a-InGaZnO4 (cooling rate 3 K/ps), Ga atom (bonded to 5 O; to 4 O without the defect; 3.25 Å from the defect) at an O vacancy holding one H (charge -1; as H on metal; the missing O was bonded to 2 In and 1 Zn; nearest metals Zn at 1.4 Å, Ga at 1.5 Å, In at 2.4 Å, Zn at 2.9 Å and Zn at 3.5 Å) / LAK on r2SCAN geometries (remark: such values missed their lab check; a learned potential made the glass; metals trap two of the electrons, and in HSE06 such forms are almost never as stable as charge +1) / gallium-71 quadrupolar coupling C_Q: 12.5 MHz